Calculated properties

monoclinic Bi2AgS3F (#11), (0 1 0) surface, film thickness 9.8 Å | GAM | E_vac − E_CBM: 3.53 eV